First-principles data

Calculations on H at the Σ5 (310)[001] symmetric tilt grain boundary in fcc Al (most stable site, one solute atom per 1.01 nm²) with r2SCAN yield a smallest H-Al spacing around the H solute of 1.79 Å and a V_Voronoi of the H solute of 12.7 Å^3.